[r2SCAN meta-GGA] MgCdS2 (space group R-3m): nearest neighbours (Mg–S) = 2.63 Å, nearest neighbours (Cd–S) = 2.71 Å
[r2SCAN meta-GGA] ordered Ta0.5Nb0.5CoSn (space group Pm): nearest neighbours (Co–Sn) = 2.56 Å, nearest neighbours (Ta–Co) = 2.56 Å, nearest neighbours (Nb–Co) = 2.57 Å